Simulation summary

crystal	system	method	remark	breaking Mo-Br bond distance at the TS [Å]	abs(ν_imag) at the TS, rigid slab [cm-1]	Q_ads^TS (Bader, net) [e]	E_ZPE(TS) − E_ZPE(IS) [eV]
MoBr₄* → MoBr₃* + Br* step on Si-terminated t-MoSi₂(112) at a CH₃ precoverage of 6.5 nm⁻²	1.24 nm² surface supercell	rev-vdW-DF2	the layer has a lower arrangement that the search missed; the surface itself rearranges; the layer rearranges into a higher form than its reference, and a lower one may exist; may include a further rebuilding of the surface	3.13	35	-1.21	0.01